{"compound": "amorphous oxide of In and Zn in the atomic ratio 1:1", "system": "Zn atom (with a share of the trapped electrons; neighbours O at 1.98, 1.98 and 2.12 Å; nearest metal Zn at 2.50 Å; 2.16 Å from the defect) at an O vacancy holding one H (charge -1; as H on metal; the missing O was bonded to 1 In and 3 Zn; nearest metals Zn at 2.2 Å, Zn at 2.2 Å, Zn at 2.2 Å, In at 2.3 Å and Zn at 2.7 Å)", "method": "r2SCAN", "remark": "a learned potential made the glass; it may ionize in a larger cell; metals trap two of the electrons, and in HSE06 such forms are almost never as stable as charge +1", "Δns in the atomic sphere relative to the same atom without the defect": 0.06}
{"compound": "amorphous indium gallium zinc oxide with an atomic ratio of In:Ga:Zn = 2:3:1", "system": "In atom (with a share of the trapped electrons; neighbours O at 2.07, 2.12 and 2.17 Å; nearest metal In at 2.77 Å; 1.47 Å from the defect) at an O vacancy with one H 2.6 Å away (charge -1; as H on metal; the missing O was bonded to 3 In; the metals nearest to the vacant site are In at 1.5 Å, In at 2.0 Å, In at 2.3 Å, Ga at 3.1 Å and Zn at 3.2 Å)", "method": "r2SCAN", "remark": "a learned potential made the glass; metals trap two of the electrons, and in HSE06 such forms are almost never as stable as charge +1", "Δns in the atomic sphere relative to the same atom without the defect": 0.14}
{"compound": "amorphous In-Ga-Zn oxide (In:Ga:Zn = 3:2:1)", "system": "In atom (with a share of the trapped electrons; neighbours O at 2.16, 2.21 and 2.48 Å; nearest metal In at 2.97 Å; 3.63 Å from the defect) at an O vacancy holding one H (charge -1; as H on metal; the missing O was bonded to 1 In, 2 Ga and 1 Zn; nearest metals Ga at 1.8 Å, Ga at 2.2 Å, In at 2.5 Å, Ga at 3.0 Å and Zn at 3.2 Å)", "method": "r2SCAN", "remark": "a learned potential made the glass; it may ionize in a larger cell; metals trap two of the electrons, and in HSE06 such forms are almost never as stable as charge +1; includes a lasting rearrangement of the glass", "Δns in the atomic sphere relative to the same atom without the defect": 0.26}
{"compound": "amorphous InGaZnO4 (cooled at 3 K/ps)", "system": "In atom (with a share of the trapped electrons; neighbours O at 2.07, 2.14, 2.20, 2.28 and 2.43 Å; nearest metal In at 2.85 Å; 1.89 Å from the defect) at an O vacancy with one H 2.9 Å away (charge -1; as H on metal; the missing O was bonded to 3 In; the metals nearest to the vacant site are In at 1.9 Å, In at 1.9 Å, In at 2.0 Å, Zn at 2.9 Å and Ga at 3.5 Å)", "method": "r2SCAN", "remark": "a learned potential made the glass; metals trap two of the electrons, and in HSE06 such forms are almost never as stable as charge +1; includes a lasting rearrangement of the glass", "Δns in the atomic sphere relative to the same atom without the defect": 0.07}
{"compound": "amorphous indium gallium zinc oxide with an atomic ratio of In:Ga:Zn = 5:1:3", "system": "Ga atom (with a share of the trapped electrons; neighbours O at 1.84, 1.92 and 1.98 Å; nearest metal In at 2.86 Å; 1.84 Å from the defect) at an O vacancy holding one H (charge -1; as H on metal; the missing O was bonded to 2 In, 1 Ga and 1 Zn; nearest metals Ga at 1.8 Å, In at 2.1 Å, In at 2.2 Å, Zn at 2.2 Å and In at 3.5 Å)", "method": "r2SCAN", "remark": "a learned potential made the glass; it may ionize in a larger cell; metals trap two of the electrons, and in HSE06 such forms are almost never as stable as charge +1", "Δns in the atomic sphere relative to the same atom without the defect": 0.09}
{"compound": "amorphous indium gallium zinc oxide with an atomic ratio of In:Ga:Zn = 2:1:2", "system": "In atom (with a share of the trapped electrons; neighbours O at 2.17, 2.20 and 2.42 Å; nearest metal Ga at 3.08 Å; 2.93 Å from the defect) at interstitial H (charge -1; as a hydroxyl; nearest metals In at 2.6 Å, In at 2.6 Å, Zn at 2.8 Å, In at 2.9 Å and Zn at 3.1 Å)", "method": "r2SCAN", "remark": "a learned potential made the glass; it may ionize in a larger cell; metals trap two of the electrons, and in HSE06 such forms are almost never as stable as charge +1", "Δns in the atomic sphere relative to the same atom without the defect": 0.26}
{"compound": "amorphous oxide of In and Ga in the atomic ratio 1:5", "system": "In atom (with a share of the trapped electrons; neighbours O at 2.15, 2.20, 2.33 and 2.34 Å; nearest metal Ga at 2.62 Å; 2.82 Å from the defect) at interstitial H (charge -1; as a hydroxyl; nearest metals Ga at 2.3 Å, Ga at 2.7 Å, Ga at 2.7 Å, Ga at 2.7 Å and In at 2.8 Å)", "method": "r2SCAN", "remark": "a learned potential made the glass; metals trap two of the electrons, and in HSE06 such forms are almost never as stable as charge +1; includes a lasting rearrangement of the glass", "Δns in the atomic sphere relative to the same atom without the defect": 0.21}
{"compound": "amorphous Ga-Zn oxide (Ga:Zn = 5:1)", "system": "Ga atom (with a share of the trapped electrons; neighbours O at 1.86, 1.90 and 1.95 Å; nearest metal Ga at 2.46 Å; 1.48 Å from the defect) at an O vacancy with one H 2.1 Å away (charge -1; as H on metal; the missing O was bonded to 3 Ga; the metals nearest to the vacant site are Ga at 1.5 Å, Ga at 1.7 Å, Ga at 2.5 Å, Ga at 3.5 Å and Zn at 3.5 Å)", "method": "r2SCAN", "remark": "a learned potential made the glass; metals trap two of the electrons", "Δns in the atomic sphere relative to the same atom without the defect": 0.08}
{"compound": "amorphous In-Ga-Zn oxide (In:Ga:Zn = 4:2:3)", "system": "In atom (with a share of the trapped electrons; neighbours O at 2.14, 2.15 and 2.24 Å; nearest metal Zn at 2.52 Å; 1.83 Å from the defect) at an O vacancy with one H 2.7 Å away (charge -1; as H on metal; the missing O was bonded to 1 In, 1 Ga and 1 Zn; the metals nearest to the vacant site are Zn at 1.8 Å, In at 1.8 Å, In at 2.8 Å, In at 2.9 Å and Ga at 3.1 Å)", "method": "r2SCAN", "remark": "a learned potential made the glass; metals trap two of the electrons, and in HSE06 such forms are almost never as stable as charge +1", "Δns in the atomic sphere relative to the same atom without the defect": 0.22}
{"compound": "amorphous oxide of In and Zn in the atomic ratio 5:1", "system": "In atom (with a share of the trapped electrons; neighbours O at 2.07, 2.15, 2.23 and 2.62 Å; H at 2.18 Å; nearest metal In at 2.97 Å; 1.72 Å from the defect) at an O vacancy holding one H (charge -1; as H on metal; the missing O was bonded to 4 In; nearest metals In at 1.7 Å, In at 2.4 Å, In at 2.4 Å, In at 2.8 Å and Zn at 3.4 Å)", "method": "r2SCAN", "remark": "a learned potential made the glass; metals trap two of the electrons, and in HSE06 such forms are almost never as stable as charge +1", "Δns in the atomic sphere relative to the same atom without the defect": 0.09}
{"compound": "amorphous oxide of In and Ga in the atomic ratio 3:1", "system": "In atom (with a share of the trapped electrons; neighbours O at 2.04, 2.10, 2.12, 2.24 and 2.37 Å; nearest metal Ga at 3.12 Å; 2.25 Å from the defect) at an O vacancy (charge 0; the missing O was bonded to 2 In and 2 Ga; nearest metals Ga at 1.7 Å, In at 2.3 Å, Ga at 2.4 Å, In at 2.5 Å and Ga at 3.5 Å)", "method": "r2SCAN", "remark": "a learned potential made the glass; the structure isn't a minimum in HSE06; it may ionize in a larger cell", "Δns in the atomic sphere relative to the same atom without the defect": 0.06}
{"compound": "amorphous indium gallium zinc oxide with an atomic ratio of In:Ga:Zn = 3:1:1", "system": "In atom (with a share of the trapped electrons; neighbours O at 2.14, 2.15, 2.18 and 2.32 Å; nearest metal Ga at 2.59 Å; 2.27 Å from the defect) at an O vacancy holding one H (charge -1; as H on metal; the missing O was bonded to 2 In, 1 Ga and 1 Zn; nearest metals Zn at 2.0 Å, Ga at 2.1 Å, In at 2.3 Å, In at 2.5 Å and In at 3.2 Å)", "method": "r2SCAN", "remark": "a learned potential made the glass; it may ionize in a larger cell; metals trap two of the electrons, and in HSE06 such forms are almost never as stable as charge +1", "Δns in the atomic sphere relative to the same atom without the defect": 0.15}
{"compound": "amorphous Ga2O3", "system": "Ga atom (with a share of the trapped electrons; neighbours O at 1.89, 1.90 and 1.90 Å; nearest metal Ga at 2.44 Å; 3.6 Å from the defect) at interstitial H (charge -1; as a hydroxyl; nearest metals Ga at 2.4 Å, Ga at 2.5 Å, Ga at 2.6 Å, Ga at 2.6 Å and Ga at 2.9 Å)", "method": "r2SCAN", "remark": "a learned potential made the glass; metals trap two of the electrons; includes a lasting rearrangement of the glass", "Δns in the atomic sphere relative to the same atom without the defect": 0.10}
{"compound": "amorphous indium gallium zinc oxide with an atomic ratio of In:Ga:Zn = 1:4:1", "system": "Ga atom (with a share of the trapped electrons; neighbours O at 1.85, 1.87 and 1.96 Å; nearest metal Ga at 2.42 Å; 1.59 Å from the defect) at an O vacancy holding one H (charge -1; as H on metal; the missing O was bonded to 3 Ga; nearest metals Ga at 1.6 Å, Ga at 1.7 Å, Ga at 2.1 Å, Ga at 3.4 Å and Ga at 3.5 Å)", "method": "r2SCAN", "remark": "a learned potential made the glass; metals trap two of the electrons, and in HSE06 such forms are almost never as stable as charge +1", "Δns in the atomic sphere relative to the same atom without the defect": 0.09}
{"compound": "amorphous oxide of Ga and Zn in the atomic ratio 1:2", "system": "Zn atom (with a share of the trapped electrons; neighbours O at 1.94, 1.99 and 2.11 Å; nearest metal Ga at 2.40 Å; 1.74 Å from the defect) at an O vacancy with one H 3.8 Å away (charge -1; as H on metal; the missing O was bonded to 2 Ga and 1 Zn; the metals nearest to the vacant site are Zn at 1.7 Å, Ga at 1.8 Å, Zn at 2.1 Å, Zn at 2.4 Å and Zn at 2.8 Å)", "method": "r2SCAN", "remark": "a learned potential made the glass; metals trap two of the electrons, and in HSE06 such forms are almost never as stable as charge +1", "Δns in the atomic sphere relative to the same atom without the defect": 0.06}
{"compound": "amorphous Ga-Zn oxide (Ga:Zn = 1:5)", "system": "Zn atom (with a share of the trapped electrons; neighbours O at 2.00, 2.00 and 2.09 Å; nearest metal Zn at 2.43 Å; 2.25 Å from the defect) at interstitial H (charge -1; as a hydroxyl; nearest metals Zn at 2.2 Å, Zn at 2.4 Å, Zn at 2.4 Å, Zn at 2.4 Å and Zn at 2.8 Å)", "method": "r2SCAN", "remark": "a learned potential made the glass; it may ionize in a larger cell; metals trap two of the electrons, and in HSE06 such forms are almost never as stable as charge +1; includes a lasting rearrangement of the glass", "Δns in the atomic sphere relative to the same atom without the defect": 0.11}